- In4AgCuAu2Te8 (space group Amm2): r2SCAN+D3(BJ) (remark: doubtful: it includes the strain energy of another functional's geometry) alloy formation enthalpy from the I-42m parent compounds AuCuIn2Te4 and AuAgIn2Te4 2.438 meV per atom